Q: What does DFT-PBE give for PdNiS2 [No. 47]?
A: The net magnetic moment is 0.00 μB/atom.